First-principles data

Compound & Symmetry & System & Functional & Remark & Result \\
\hline
α-cristobalite SiO2(101) with 4.9 single silanols per nm² & - & C atom (in C8H23N4Ta; bonded to 3 H and N; one of 7 alike) of the adsorbed product of the step O-Ta(NMe2)4* + H → O-Ta(NMe2)3(NMeCH2)* + H2 (earlier: Ta(NMe2)5 binds at O-H and loses NMe2 as HNMe2), coverage 0.61 per nm² & PBEsol ΔSCF on r²SCAN+rVV10 geometries & not checked against measurements; the product may have lower forms & core-level C 1s binding-energy shift (relative to C bonded to 3 H and N in gaseous Ta(NMe2)5) 0.26 eV \\
the reaction SiH3N(CH3)2* → N(CH3)2* + SiH3* on Si-terminated PtSi(011) (axes b < a < c) precovered with 15.8 Si per nm² & - & 1.58 nm² cell & harmonic transition-state theory on rev-vdW-DF2 & this method missed its lab check on clean surfaces' barriers; the surface itself rearranges; the search may have missed a lower arrangement of the layer; DFT didn't follow the whole path; may be too fast, as any rise to the separated fragments isn't counted & log10 of the forward rate constant in s⁻¹ (200 °C) 9.5; log10 of the forward rate constant in s⁻¹ (300 °C) 9.9; log10 of the forward rate constant in s⁻¹ (400 °C) 10.2; log10 of the reaction probability per collision from the gas (300 °C) -0.2 \\
interstitial H in amorphous In-Sn-Zn oxide (In:Sn:Zn = 3:1:2) & - & 145-atom sample no. 6, Fermi level at the conduction band minimum, against ½H2 & HISS & a learned potential made the glass; not checked against measurements & formation energy at the most stable site (charge +1) -0.97 eV; formation energy at the most stable site (charge -1, counting only the hydride at -1) 0.57 eV \\
adsorbate-free Co(0001) & - & surface Co atom (bonded to 9 Co, and to Cl and W of the adsorbate; 0.2 Å above the adsorbate-free surface's top heavy atom; one of 3 alike) beside intact adsorbed WCl5, 1.19 nm⁻² coverage & RPBE ΔSCF on r²SCAN+rVV10 geometries & its lab check passed, but had no case like this; about the mean of a spin-split line & core-level Co 2p3/2 binding-energy shift (relative to the substrate's own line) -0.14 eV \\
gas-phase protonolysis TS for SiHCl(NH2)2 + NH3 → SiH(NH2)3 + HCl & - & singlet pathway, elementary step 1 of 2 & ωB97X-D3(BJ) & - & H-Cl distance (bond that the reaction forms) 1.98 Å; H-Cl Mayer bond order (bond that the reaction forms) 0.24 \\
migration of Ru atoms through the bulk iridium lattice & - & - & r2SCAN & this method missed its lab check & energy of the substitutional Ru above the most stable state of Ru there 0.00 eV \\
Si & - & F_i-O_i, M_tot = 1 μ_B at q = 0, M_tot = 0 μ_B at q = -1, metastable state at q = -1 & DD-r²SCAN & one charge is never the lowest (negative U); one charge would lose its carrier to a band; such barriers missed their lab check, and real ones can be far lower & classical capture barrier from the configuration-coordinate curves (electron capture at charge 0) 0.07 eV; Marcus capture barrier (electron capture at charge 0) 0.06 eV; Marcus capture barrier (hole capture at charge -1) 2.07 eV \\
β-Ga2O3 & C2/m & P_i center, q = +5, without phonon-carrier scattering, orientational average & r²SCAN + T-matrix and Boltzmann transport & this method missed its lab check on dopants that give free carriers; the defect's scattering is probably a little low; rough, as a distortion around the defect is nearly unstable & threshold defect concentration (lowering the lattice thermal conductivity at 300 K by 10%) 4.2e+18 cm⁻³; threshold defect concentration (lowering the lattice thermal conductivity at 300 K by 50%) 7.6e+19 cm⁻³ \\
hexagonal Ti5Si3 & P6_3/mcm & one C atom captured by the Ti monovacancy, lowest of the inequivalent Ti sites, C coordinated by 5 Ti, vacancy formation included, C from CH4 releasing H2, removed Ti referenced to the pure element & r²SCAN+rVV10 on rescaled r²SCAN geometries & not checked against measurements; a site further from the vacancy may bind it more & solution energy (without zero-point energy) 3.66 eV; solution energy (with zero-point energy from r2SCAN) 3.08 eV \\
reaction Ru(C2H5)Cp(CO)2* + H* → Ru(C2H5)(CO)2* + CpH* on Ru(10-11) & - & - & harmonic transition-state theory on RPBE//rev-vdW-DF2 & the saddle is only one stage's, and another may be higher; DFT didn't follow the whole path & log10 of the forward rate constant in s⁻¹ (200 °C, per site at unit coverages) 4.3; log10 of the forward rate constant in s⁻¹ (300 °C, per site at unit coverages) 5.9; log10 of the forward rate constant in s⁻¹ (400 °C, per site at unit coverages) 7.1; log10 of the backward rate constant in s⁻¹ (300 °C, per site at unit coverages) -1.4 \\
SiH3N(CH3)2 adsorbed on Co/Si-terminated CoSi(100) precovered with 4.3 PF3 per nm² & - & 1.17 nm² cell & RPBE//rev-vdW-DF2 & the same calculation in rev-vdW-DF2 missed its lab check on clean surfaces; an adsorbed state may be short-lived; it may split as it lands & change in adsorption energy from the clean surface (positive if weaker) 0.87 eV \\
the reaction Rh(EtCp)(cod)* → Rh(cyclo[CH2CH2CHCHCH2CHCHCH])(EtCp)* + H* on Rh(111) precovered with 5.7 NH per nm² & - & 1.57 nm² cell, cod: 1,5-cyclooctadiene & harmonic transition-state theory on RPBE//rev-vdW-DF2 & any barrier to entering the layer is left out; may be too fast, as any rise to the separated fragments isn't counted & log10 of the reaction probability per collision from the gas (300 °C, if the layer doesn't block it) -25.8 \\
4H polytype of SiC (P6₃mc) with magnesium substituted for 6.25% of its silicon atoms (3.0×10²¹ dopants per cm³) & - & r2SCAN cell dimensions of the dopant-free crystal, periodic neutral dopants, k site 4-fold coordinated by C, local point group 3m, spin-orbit effects excluded & TASK on r²SCAN geometries & not checked against measurements; another form is close in energy, and other methods may prefer it & shift of the conduction band edge on doping (aligned at the host's cores) 0.127 eV; spectral weight kept by the conduction band edge 96 %; share of the conduction band edge on Mg 0.9 %; spin splitting of the conduction band edge (minority minus majority) 0.015 eV \\
monoclinic HfO2 & - & Lu_Hf-Sc_Hf, charge -1, spin 1/2, about C1 symmetry, nucleus: Sc with 7 O at 2.06 to 2.25 Å, part of the defect, 2.1 Å from the atom with the most spin & DD-PBE0 on HSE06 geometries & transition-metal guests' couplings missed their lab check; this charge is never the stable one & isotropic ⁴⁵Sc hyperfine coupling a -14.5 MHz; axial ⁴⁵Sc hyperfine coupling b (A∥ = a + 2b) 0.46 MHz \\
zinc-blende CdS & - & I_S center & r²SCAN with HSE06 band edges & a further charge may be stable; this method missed its lab check & highest stable charge 1 e; lowest stable charge 0.00 e \\
CdTe & - & Ag_Cd center, spin magnetic moments of 1 and 0 μB in charge states 0 and -1, respectively & DD-r²SCAN & from an extrapolated curve; such barriers missed their lab check, and real ones can be far lower & classical capture barrier from the configuration-coordinate curves (hole capture at charge -1) 0.15 eV; Marcus capture barrier (hole capture at charge -1) 0.11 eV \\
In-Ga-O in the amorphous phase (In:Ga at. ratio 1:2) & - & In atom (bonded to 7 O; 3.72 Å from the defect) at interstitial H (charge +1; as a hydroxyl; nearest metals In at 2.5 Å, In at 2.5 Å, In at 2.7 Å, Ga at 2.7 Å and Ga at 2.7 Å) & LAK on r²SCAN geometries & such values missed their lab check, which had only other elements; a learned potential made the glass & quadrupole coupling C_Q of ¹¹⁵In -115 MHz \\
CuCl bulk & F-43m & etch reaction CuCl(s) + 2 CO(g) → CuCl(CO)2(g) & HSE06-D3(BJ)//r²SCAN+rVV10 & only r2SCAN+rVV10 has a lab check's verdict & overall reaction energy per atom removed 0.40 eV \\
cubic Mo & Im-3m & Mn randomly substituted for Mo, 3.0 for every 100 sites of the host lattice, starting from ferromagnetic order, stationary atoms, mean over transport directions, conductivities of both spins summed & LDA + Kubo-Greenwood on PBEsol geometries & the extrapolation to zero broadening is over 20% unsure; spin mixing could raise it severalfold; functionals differ widely on it & residual resistivity 1.4 μΩ cm; residual resistivity per defect concentration 0.47 μΩ cm per % of sites \\
carbon substituting for oxygen together with added hydrogen near the amorphous HfO2/amorphous InGa3Zn2O8 interface & - & a-InGa3Zn2O8 side of interface 1, d = 1.9 Å & HSE06 & one site in one model; includes a wider rearrangement of the stack; an unsure charge correction; the passivant doesn't stay bonded at the defect; not checked against measurements & passivation reaction energy (negative if exothermic) exchanging atoms with H2 molecules (Fermi level at mid-gap of amorphous InGa3Zn2O8) -1.73 eV \\
reaction Ni(tmeda)(C2H5)Cl* → Ni(tmeda)(C2H4)Cl* + H* on Al-terminated Ni2Al3(10-11) & - & tmeda: tetramethylethylenediamine & harmonic transition-state theory on rev-vdW-DF2 & this method missed its lab check on barriers; a bond is so stretched that an adsorbate may be little more than its pieces; a pose with a barely broken bond is lower; further bonds break past the saddle & log10 of the forward rate constant in s⁻¹ (200 °C) -1.2; log10 of the forward rate constant in s⁻¹ (300 °C) 1.3; log10 of the forward rate constant in s⁻¹ (400 °C) 3.0 \\
the aqueous cleavage of the Si-O bond of SiF-O at a corner of the prism Si6O9, on the edge between its two triangles, whose other corners bear H (a cluster model of SiO2) by H3PO4 & - & 3 further explicit waters, etchant at 1 mol/L, associative path & ωB97M-V/SMD//B3LYP-D4 & this method missed its lab check; the vibrations don't confirm a saddle & Gibbs energy of the fourth transition state relative to the separated reactants (Si-O breaks, 25 °C) 66.9 kJ/mol \\
polar orthorhombic (Pca21) ZrO2 with S on 6.25% of the anion sites & - & stress-free, Zr32O60S4 cell, uniform polarization reversal with oxygen crossing the cation planes, through Pbcm & r²SCAN+rVV10 & not checked against measurements & switching barrier 65.6 meV per formula unit; energy of the reversed state relative to the start, with the dopants left in place -0.2 meV per formula unit; spontaneous polarization (half the charge switched along c) 51.5 μC/cm² \\
(100) surface of Si0.5Ge0.5 in the 2×1 reconstruction with one F at each end of every dimer & - & etch step F2(g) → F (on a further Ge and a further Si) + F (on the site's neighbour Si), with the surface's Ge-Si parted (the first reaction of F2 near the Ge-Si dimer bond of (*Ge)(*Si)(*SiF)GeF), at a site with one Ge that starts bonded to F at 1.75, Si at 2.40, Si at 2.47 and Ge at 2.44 Å, 1.22 nm² cell & transition-state theory on HSE06-D3(BJ)//r²SCAN+rVV10 & r2SCAN+rVV10 missed its lab check on barriers; another bond may react more easily; one random arrangement of the alloy; the saddle may be that of another motion & log10 of the rate of crossing the barrier in s⁻¹ (from the gas at 1 Torr, per free site, 25 °C) 3.6; log10 of the rate of crossing the barrier in s⁻¹ (from the gas at 1 Torr, per free site, 250 °C) 3.6; log10 of the rate of crossing the barrier in s⁻¹ (from the gas at 1 Torr, per free site, 600 °C) 3.8 \\